## amorphous Al2O3 with 7.2 OH per nm², reaction O-H* + MoO2Cl2 → O-MoO2Cl* + HCl at a full inhibitor layer of tris(dimethylamino)(methyl)silane (bound by SiMe(NMe2)3 + H* → SiC5H15N2* + C2H7N; 1.8 per nm²), less one molecule per cell,, 1.11 nm² cell, gas at 10 Pa
transition-state theory on r²SCAN+rVV10 results
remark: not checked against measurements; one patch of a glass that a learned potential made; other bonds change too; the slab has a lower form; with estimated vibrations
lg(r_net / s⁻¹) per site, competing pathways excluded, T = 250 °C: 4.2
lg(r_net / s⁻¹) per site, competing pathways excluded, T = 400 °C: 4.2
lg(r_net / s⁻¹) per site, competing pathways excluded, T = 550 °C: 4.1

## aqueous cleavage of the Si-N bond of Si(NH2)3-N(SiH3)2 (a cluster model of silicon nitride) by water (helped by NH4⁺), microsolvated by 3 extra waters, 1 mol/L etchant, associative route
LC-ωPBE-D3(BJ)/SMD//B3LYP-D4 results
remark: this method missed its lab check
relative Gibbs energy of intermediate 3 (adduct, 25 °C, separated reactants = 0): 5.6 kJ mol⁻¹
Gibbs free energy change at 25 °C from the separated reactants to transition state 4 (in which 2 H transfers occur): 11.8 kJ mol⁻¹
ΔG of adduct intermediate IM4 with respect to the separate reactants at 25 °C: -57.6 kJ mol⁻¹
relative Gibbs energy of intermediate 5 (adduct, 25 °C, separated reactants = 0): 15.2 kJ mol⁻¹
Gibbs energy of the sixth transition state relative to the separated reactants (H transfer, 25 °C): 19.0 kJ/mol
Gibbs free energy change ΔG from the free reactants to the 6th intermediate (adduct) at 25 °C: 11.0 kJ mol⁻¹

## the reaction SiH2I2* → SiHI2* + H* on Mo(111)
rev-vdW-DF2 results
remark: this method missed its lab check; the path may rise further; it probably has a faster way to split; only an estimate, as no saddle converged
intrinsic activation energy of the surface step, from the adsorbed reactant: 0.51 eV
apparent activation barrier, referenced to the gas-phase reactant: -0.76 eV

## amorphous In-Ga oxide (In:Ga = 3:1), O atom (neighbours Ga at 1.82 Å (which has 4 O), In at 2.06 Å (5 O), In at 2.22 Å (6 O)), defect-free, quenched sample 4
LAK ΔSCF on r²SCAN geometries results
remark: not checked against measurements; a learned potential made the glass
O 1s binding energy relative to the average for oxygen in the defect-free film: 0.35 eV

## an isolated pair of neutral He and In atoms, lowest electronic state found
scalar-relativistic r²SCAN results
HOMO energy at 2.2 Å: -3.04 eV
HOMO energy at 2.4 Å: -3.03 eV
HOMO energy at 2.6 Å: -3.04 eV
HOMO energy at 2.8 Å: -3.04 eV

## α-quartz SiO2(0001) with 9.7 geminal silanols per nm², C atom (in C12H31N4W; bonded to 3 H and N; C-N 1.47 Å; one of 2 alike) of reacted W(NtBu)2(NMe2)2 (turned into C12H31N4W (with H from the slab, on O)), coverage 0.70 per nm²
r²SCAN ΔSCF on r²SCAN+rVV10 geometries results
remark: its lab check passed, but had no case like this; other products may be lower
E_B(C 1s) (adsorbate-free surface E_vac = 0, calibrated to one experimental line): 291.16 eV

## SiF4 adsorbed on Mo/Si-terminated tetragonal MoSi2(110)
rev-vdW-DF2 results
remark: this method missed its lab check
adsorption energy (negative values indicate binding): -0.28 eV
formation energy referenced to gas-phase HF, SiH4 and H2: -5.43 eV

## the gas-phase ion-pair formation e⁻ + MoClBr4 → MoClBr3⁺ + Br⁻ + e⁻
B2GP-PLYP-D3(BJ)//ωB97X-D3(BJ) results
remark: not checked against measurements
0 K thermochemical threshold energy: 6.50 eV

## gas-phase dissociation HfMeCl2⁺ → HfCl2⁺ + CH3
ωB97M-V//ωB97X-D3(BJ) results
remark: not checked against measurements
reaction energy for dissociation at 0 K: 3.44 eV

## an adlayer of CHC on Al-terminated RuAl(100), 1.07 nm² cell
optB88-vdW//rev-vdW-DF2 results
remark: not checked against measurements; at best metastable in rev-vdW-DF2
adlayer formation energy per adsorbate at 11.2/nm², with gaseous CH4 and H2 as reference states: 3.82 eV

## aqueous cleavage of the Al-N bond of [Al(OH)3-NH2]⁻ (a cluster model of AlN in an alkali) by H2O2 (keeping its O-O bond), pathway with the entering group first bound to the metal, at 1 M etchant with 3 more explicit waters
r²SCAN-D4/SMD//B3LYP-D4 results
remark: this method missed its lab check; the metal has fewer neighbors than in many solids, so may react far more easily than its film; the metal may hold too few waters; ωB97M-V's barriers on metals are below measured ones
ΔG‡ at 25 °C (maximum rise in G from the reactants or any prior minimum): 40.1 kJ mol⁻¹
log10 of the per-bond transition state theory rate in s⁻¹ at 25 °C in 1 M etchant: 5.8

## amorphous Ga-Zn-O with Ga:Zn = 1:1, O atom (bonded to 2 Ga and 1 Zn at 1.83 to 1.99 Å), no defects, quench #2
r²SCAN with semicore states results
remark: such values missed their lab check; a learned potential made the glass
C_Q (e²qQ/h) of ¹⁷O: -4.71 MHz

## gas-phase EI fragmentation pathway SbO2 + e⁻ → SbO + O⁺ + 2e⁻
PBE0-D3(BJ)//ωB97X-D3(BJ) results
remark: not checked against measurements
0 K thermochemical threshold energy: 16.87 eV

## Cu [Fm-3m], solute W on the (111) surface, unreconstructed, with the B step (close-packed, with a triangular microfacet), on the vicinal (332) surface with terraces 11.7 Å wide, one W per 7.6 Å of step, with W as an adatom on the terrace
GGA-PBEsol results
z − z(unrelaxed terrace): 1.75 angstrom
minimum W-Cu distance: 2.36 angstrom

## gas-phase reaction Sc(OiPr)3 → ScH(OiPr)2 + Me2CO
r²SCAN-D4//PBE0-D3(BJ) results
remark: not checked against measurements
ΔH_rxn at 298 K: 232.5 kJ mol⁻¹

## amorphous phase of In-Ga-Zn-O with 2:1:1 cation stoichiometry, O atom (of a hydroxyl; neighbours In at 2.13 Å (which has 4 O), In at 2.39 Å (6 O), In at 2.57 Å (6 O); H at 0.968 Å; 0.97 Å from the defect) at interstitial H (charge +1; as a hydroxyl; nearest metals In at 2.6 Å, In at 2.8 Å, In at 2.8 Å, In at 3.0 Å and Ga at 3.1 Å)
r²SCAN results
remark: such values missed their lab check; a learned potential made the glass
C_Q (e²qQ/h) of ¹⁷O: -6.56 MHz
quadrupolar asymmetry parameter η_Q: 0.80

## gas-phase protonolysis TS for IrF6 + CH3CH(CH3)OH → Ir(CH3CH(CH3)O)F5 + HF, quartet path
ωB97X-D3(BJ) results
length of the breaking Ir–F bond: 2.47 angstrom
Mayer bond order for the Ir-F bond being cleaved: 0.19
length of the breaking H–O bond: 1.76 angstrom
Mayer bond order for the H-O bond being cleaved: 0.05
d(Ir–O) of the forming bond: 2.62 angstrom
Mayer bond order of the developing iridium–oxygen bond: 0.13

## Cl substitution for W at the (112)[1-10] symmetric tilt GB in C11b-type WSi2, most energetically favourable site, 1 impurity atom per 0.82 nm²
r²SCAN results
minimum Cl-Si distance from the solute: 2.42 angstrom
minimum Cl-W distance from the solute: 2.56 angstrom
Voronoi volume of the Cl solute: 17.2 Å^3

## β-Si3N4, Bi on the Si site, total spin moment of 0 μB in the -1 charge state and 1 μB in the -2 charge state
HISS + one-dimensional multiphonon theory with HSE06 coupling results
remark: it has rearranged away from the named sites; other routes probably dominate; such values missed their lab check badly, and real capture can be far faster
electron capture cross-section σ_n at 300 K via direct multiphonon emission, defect charge q = -1 before capture: 1.9e-20 cm²

## decomposition of surface-bound RuH(PF3)2 to Ru(PF3)2* and H* on Ru/Si-terminated CsCl-type RuSi (110)
RPBE//rev-vdW-DF2 results
intrinsic activation energy of the surface step, from the adsorbed reactant: 0.62 eV

## F-atom loss on electron ionization of gaseous CoF(OH) (products: Co(OH)⁺ + F + 2 e⁻)
ωB97M-V//ωB97X-D3(BJ) results
remark: not checked against measurements
0 K thermochemical threshold energy: 13.36 eV

## surface reaction NH3* → NH2* + H* over Ir(111) in the presence of 3.1 adsorbed acac groups per nm², 1.61 nm² cell, acac: acetylacetonate
RPBE//rev-vdW-DF2 results
remark: the layer rearranges into a higher form than its reference, and a lower one may exist; the layer has a lower arrangement that the search missed; the layer rearranges into a lower form than its reference; the search may have missed a lower arrangement of the layer
intrinsic activation energy of the surface step, from the adsorbed reactant: 1.43 eV

## amorphous In-Ga-Zn oxide (In:Ga:Zn = 4:1:1), In atom (neighbours O at 2.07, 2.08, 2.10, 2.18, 2.29 and 2.54 Å; nearest metal Zn at 3.06 Å; 4.94 Å from the defect) at an O vacancy (charge +1; the missing O was bonded to 1 In, 1 Ga and 2 Zn; nearest metals Ga at 1.8 Å, In at 2.3 Å, Zn at 2.3 Å, Zn at 2.5 Å and Zn at 3.4 Å)
r²SCAN results
remark: not checked against measurements; a learned potential made the glass; it may ionize in a larger cell; this method's Ga and In couplings were 30 to 70% too small in two measured radicals; the isotropic part lacks core polarization; this form is never the stable one in HSE06
isotropic hyperfine constant A_iso of ¹¹⁵In: 162 MHz
¹¹⁵In hyperfine coupling tensor principal component (smallest in magnitude): 157 MHz
¹¹⁵In hyperfine coupling tensor principal component (intermediate in magnitude): 157 MHz
¹¹⁵In hyperfine interaction along the principal axis of strongest coupling: 171 MHz

## a vacancy of O at the 180° domain wall on (010) in polar orthorhombic (Pca21) Hf0.5Zr0.5O2, with the tetragonal pattern reversed and the polar layers in register, which is locally Pbca, cations ordered in planes that alternate along c, at +1% biaxial strain across the polar axis, charge +2, defect at (0.25, 0.75, 0.25) of the non-polar parent's cell, 3-fold O site, one defect per 53 Å² of wall, wall moving with oxygen crossing the cation plane
r²SCAN+rVV10 results
remark: not checked against measurements
pristine-wall migration barrier for the same area of wall: 0.780 eV

## amorphous phase of In-Ga-Zn-O with 1:3:6 cation stoichiometry, O atom (neighbours Ga at 1.84 Å (which has 4 O), Ga at 1.87 Å (5 O), Zn at 1.92 Å (4 O)), no defects, quench #4
r²SCAN ΔSCF results
remark: not checked against measurements; a learned potential made the glass
O 1s binding energy relative to the average for oxygen in the defect-free film: 0.30 eV

## zinc-blende SiGe, H interstitial, an ordered alloy, charge +1, C3v symmetry, local vibrational mode: the 3rd highest of 3, a bend or wag of H across its bonds to Si and Ge, 2-fold degenerate, in a phonon gap
r²SCAN results
remark: its lab check passed, but had no case like this; less sure, as it changed much in a smaller cell
harmonic frequency: 303 1/cm

## wet-etch step in which HF in water breaks the Sc-N bond of the ScN cluster model Sc(OH)2(H2O)-NHSc(OH)2(H2O), pathway with the entering group first bound to the metal, at 1 M etchant with 3 more explicit waters
B3LYP-D4/C-PCM results
remark: this method missed its lab check; the metal has fewer neighbors than in many solids, so may react far more easily than its film; the metal may hold too few waters; ωB97M-V's barriers on metals are below measured ones; forms with a further bridge, which can be much lower, were left out
rise in G at 25 °C evaluated between the same two points as the ωB97M-V barrier: 60.7 kJ mol⁻¹

## F occupying the oxygen site in underdense a-InGaZnO4 (ρ = 4.75 g cm⁻³), O site originally coordinated by Ga (1.82 Å) and two In (2.07, 2.17 Å), E_F at the CBM, referenced to ½F2 and ½O2
r²SCAN results
remark: a learned potential made the glass; not checked against measurements; one site in one model; in a larger cell the conduction band may take its electrons
formation energy at charge -1: -0.31 eV

## third transition state in the aqueous cleavage of the Si-O bond of Si(NH2)2(OH)-OSiH3 (a cluster model of silicon oxynitride) by acid hydrolysis with H3O⁺, 3 further explicit waters, etchant at 1 mol/L, associative path; at this point: 2 H transfers
ωB97M-V/SMD//B3LYP-D4 results
Wiberg bond index of the Si–O bond to the leaving group: 0.66
IAO charge on the central Si atom: 1.83 e
IAO-derived partial atomic charge on the O being displaced: -1.02 e

## P42/nmc tetragonal ZrO2, Sc on 6.25% of cation sites, compensating O vacancies on 1.56% of O sites, in-plane cell vectors of the polar phase's (001) plane scaled by -2% biaxial strain, own orientation of lowest energy, one special quasi-random Zr30Sc2O63 cell
LDA results
remark: the same calculation in r2SCAN+rVV10 missed its lab check
total energy difference with respect to the Pca2_1 ferroelectric film: -24.3 meV per formula unit

## Si(001)-2×1 with adsorbed H on all spectator sites, band of the symmetric Si-H stretch of SiH3 bonded to Ge (2 modes per cell) at the reacting site after the step Si2H6(g) → SiH3* + SiH3* (at the two atoms of one dimer (bare Ge and bare Ge)), slab model with a cell area of 2.4 nm²
r²SCAN+rVV10 results
remark: the product may have lower forms
average length of the stretching bonds: 1.485 angstrom
Cartesian harmonic force constant k coupling the two atoms along their bond: 16.7 eV/Å²

## monoclinic HfO2 [P21/c], C on Hf's site, neutral, C relaxed off the site, like an interstitial beside a vacancy, 1e20 defects/cm³, averaged over directions
r²SCAN + T-matrix and Boltzmann transport results
remark: this method missed its lab check; the host's anharmonic force constants fit less well than usual
k_L (T = 300 K, boundary scattering length 20 nm): 4.29 W/mK
k_L (T = 300 K, boundary scattering length 100 nm): 6.14 W/mK
k_L (T = 300 K, boundary scattering length 1000 nm): 8.32 W/mK